{"formula": "CuPt-type In0.5Al0.5P", "case": "(11-20) facet, film thickness 10.1 Å", "xc": "PBE", "ionization energy [eV]": 5.46}
{"formula": "antifluorite Mg2Sn", "sg": "Fm-3m", "case": "(111) surface, 15.7 Å film", "xc": "revPBE", "ionization energy [eV]": 3.24}
{"formula": "antifluorite dimagnesium germanide", "case": "(111) facet, film thickness 7.3 Å", "xc": "rSCAN", "ionization energy [eV]": 3.51}
{"formula": "InGaAlAs3", "case": "film, in (11-20) orientation,, slab thickness of about 8 Å, surface indexed in the ordered cell", "xc": "HSE06@PBE", "ionization energy [eV]": 5.46}
{"formula": "BiSbS3", "sg": "R3m", "case": "two-dimensional structure, 3L", "xc": "PBE+D3(BJ)", "remark": "doubtful", "ionization energy [eV]": 5.71}
{"formula": "tetragonal BiOCl", "sg": "P4/nmm", "case": "sheet, 1 layer", "xc": "HSE06@PBE", "ionization energy [eV]": 8.17}
{"formula": "Ge2PBr", "case": "sheet, under +2% of biaxial strain in its plane", "xc": "PBE", "ionization energy [eV]": 5.73}
{"formula": "BePdF6", "sg": "R-3", "case": "(11-20) facet, film thickness 4.8 Å", "xc": "LDA", "ionization energy [eV]": 9.54}
{"formula": "SnS2", "sg": "I-42d", "case": "(110) surface, 15.2 Å film", "xc": "HSE06@PBE", "ionization energy [eV]": 7.35, "experiment": "SnS2 (P-3m1): ionisation energy 6.44 eV (single crystal, 300 K, slight surface contamination, possible band bending, XPS)"}
{"formula": "silver orthothiophosphate (Ag3PS4)", "sg": "Pmn21", "case": "(100) facet, film thickness 3.8 Å", "xc": "PBE+D3(BJ)", "ionization energy [eV]": 5.25}
{"formula": "CdI2-type hafnium(IV) selenide", "case": "two-dimensional structure, 1 layer thick", "xc": "PBE", "ionization energy [eV]": 5.51}
{"formula": "GeSiO4", "sg": "Cmmm", "case": "(010) surface, 15.3 Å film", "xc": "PBE+D3", "ionization energy [eV]": 7.64}
{"formula": "SrCdGeTe4", "case": "(100) film, about 13 Å thick (on the ordered crystal's own axes), with Se for the outermost Te", "xc": "HSE06@PBE", "ionization energy [eV]": 5.77}
{"formula": "germanium(II) sulfide (GeS)", "case": "S_{Ge}[0] in a sheet, supercell size: 32 atoms", "xc": "HSE03", "remark": "doubtful", "ionization energy [eV]": 5.31}
{"formula": "rock-salt calcium monotelluride", "sg": "Fm-3m", "case": "(001) facet, film thickness 9.4 Å", "xc": "HSE06", "ionization energy [eV]": 5.10}
{"formula": "ordered Hf0.5Zr0.5O2", "sg": "I41/a", "case": "(110) facet, film thickness 5.4 Å", "xc": "PBEsol", "ionization energy [eV]": 5.31}